| crystal | symmetry | system | method | remark | result |
|---|---|---|---|---|---|
| β-Ga2O3 | - | Cl_O-Ti_Ga | hybrid DFT (HSE06) | - | complex binding energy for Fermi level at the host's own trapped hole's level (energy released on pairing) -0.67 eV; complex binding energy for Fermi energy at mid-gap (energy released on pairing) -0.67 eV; complex binding energy for Fermi energy at the conduction band edge (energy released on pairing) -0.04 eV; complex binding energy for neutral defects (energy released on pairing) -0.04 eV |
| A-La2O3 | - | Y_La-V_La | hybrid DFT (HSE06) | the host may rearrange around Y_La–v_La(-1); the host may rearrange around v_La(-1) | complex binding energy for (Y_La–V_La)^- formed from Y_La^0 + V_La^- (energy released on pairing) 0.40 eV |
| baddeleyite-type HfO2 | - | La_Hf-Lu_Hf | PBE0 | - | complex binding energy for (La_Hf–Lu_Hf)^2- formed from La_Hf^- + Lu_Hf^- (energy released on pairing) -0.16 eV |
| rutile SnO2 | - | Ta_Sn-Zn_Sn | PBE0 | - | complex binding energy for (Ta_Sn–Zn_Sn)^+ formed from Ta_Sn^+ + Zn_Sn^0 (energy released on pairing) 0.50 eV; complex binding energy for (Ta_Sn–Zn_Sn)^0 formed from Ta_Sn^+ + Zn_Sn^- (energy released on pairing) 1.05 eV; complex binding energy for (Ta_Sn–Zn_Sn)^- formed from Ta_Sn^+ + Zn_Sn^2- (energy released on pairing) 1.39 eV |
| cubic ZnS | - | Ag_Zn-Al_Zn | hybrid DFT (HSE06) | - | complex binding energy for Fermi energy at the valence band edge (energy released on pairing) 0.12 eV; complex binding energy for Fermi energy at mid-gap (energy released on pairing) 0.50 eV; complex binding energy for Fermi energy at the conduction band edge (energy released on pairing) 0.50 eV; complex binding energy for neutral defects (energy released on pairing) 3.28 eV |
| alpha-quartz SiO2 | - | S_O-O_i | hybrid DFT (HSE06) | S_O–O_i(+2) has rearranged away from the named sites; the host may rearrange around S_O–O_i(+2) | complex binding energy for (S_O–O_i)^2+ formed from S_O^+ + O_i^+ (energy released on pairing) 3.33 eV |
| Ge-I | - | Sb_Ge-F_i | hybrid DFT (HSE06) | - | complex binding energy for Fermi energy at the valence band edge (energy released on pairing) 0.17 eV; complex binding energy for Fermi energy at mid-gap (energy released on pairing) 0.41 eV; complex binding energy for Fermi energy at the conduction band edge (energy released on pairing) 0.41 eV; complex binding energy for neutral defects (energy released on pairing) 1.16 eV |
| wurtzite GaN | P63mc | Sc on Ga's site next to Si on Ga's site | hybrid DFT (HSE06) | - | complex binding energy for (Sc_Ga–Si_Ga)^+ formed from Sc_Ga^0 + Si_Ga^+ (energy released on pairing) 0.09 eV |
| sinoite (Si2N2O) | - | C_N-V_N | hybrid DFT (HSE06) | C_N–v_N can rearrange into a lower defect; v_N can rearrange into a lower defect | complex binding energy for (C_N–V_N)^2+ formed from C_N^+ + V_N^+ (energy released on pairing) 0.56 eV; complex binding energy for (C_N–V_N)^2- formed from C_N^- + V_N^- (energy released on pairing) -0.40 eV |
| wurtzite AlN | P6_3mc | Ge_Al-Ti_Al | hybrid DFT (HSE06) | - | complex binding energy for (Ge_Al–Ti_Al)^2+ formed from Ge_Al^+ + Ti_Al^+ (energy released on pairing) -0.57 eV; complex binding energy for (Ge_Al–Ti_Al)^+ formed from Ge_Al^+ + Ti_Al^0 (energy released on pairing) 0.09 eV; complex binding energy for (Ge_Al–Ti_Al)^- formed from Ge_Al^- + Ti_Al^0 (energy released on pairing) 0.80 eV; complex binding energy for (Ge_Al–Ti_Al)^2- formed from Ge_Al^- + Ti_Al^- (energy released on pairing) 0.23 eV |
| bixbyite In2O3 | - | Ge_In-W_In | PBE0 | - | complex binding energy for (Ge_In–W_In)^4+ formed from Ge_In^+ + W_In^3+ (energy released on pairing) -0.72 eV |
| monoclinic ZrO2 | - | Ca_Zr-Ti_Zr | DFT (r2SCAN) | the host may rearrange around Ca_Zr–Ti_Zr(0); the host may rearrange around Ca_Zr(0) | complex binding energy for (Ca_Zr–Ti_Zr)^0 formed from Ca_Zr^0 + Ti_Zr^0 (energy released on pairing) 0.51 eV |